First-principles data

According to r²SCAN+rVV10, the reaction O-H* + Ru(tmm)(CO)3 → O-Ru(CO)3(tmm·H)* (Ru(tmm)(CO)3 = tricarbonyl(trimethylenemethane)ruthenium) at a full inhibitor layer of acetic acid (bound by AcOH + OH* → C2H3O2* + H2O; 3.4 per nm²), less one molecule per cell, on OH-terminated amorphous SiO2 (4.1 OH nm⁻²) (surface cell area 1.45 nm²) (remark: not checked against measurements; one patch of a glass that a learned potential made; the slab has a lower form) has a transition-state energy (relative to the separated reactants) of 0.79 eV, an activation barrier (from the adsorbed state) of 1.44 eV, a shift of the transition-state energy by the inhibitor (inhibited less uninhibited surface, each at its best site) of 0.63 eV and a reaction energy (from the separated reactants to the adsorbed products) of -0.44 eV.